DFT results

When CdTiO3 (R-3) is measured, the density is 5.8 g/cm³ (ilmenite). ilmenite CdTiO3 was studied in r2SCAN+U, where its density equals 5.84 g cm⁻³ and its signed distance to the hull of all other phases (positive above) equals -26 meV per atom.
Within r2SCAN, TiSi2N4 in #164 is found to have a density of 3.64 g cm⁻³, a signed distance to the hull of all other phases (positive above) of 101 meV per atom and a cohesive energy (E_coh) of 6.06 eV per atom.
Ru4Pt2Ga7 in #139 was studied in r2SCAN, where its density equals 11.75 g cm⁻³, its signed distance to the hull of all other phases (positive above) equals 59 meV per atom, its cohesive energy (E_coh) equals 4.78 eV per atom and its total density of states (TDOS) at EF equals 0.28 per eV per atom.
Experimentally, CaO (Fm-3m) has a cohesive energy of 1062.5 kJ/mol, or 5.506 eV per atom (298 K, standard enthalpy of atomisation). Experimentally, CaO (lime, periclase group, Fm-3m) has a density of 3.345 g/cm³. Within r2SCAN, CaO in #194 is found to have a density of 2.84 g cm⁻³, a signed distance to the hull of all other phases (positive above) of 101 meV per atom and a cohesive energy (E_coh) of 5.58 eV per atom.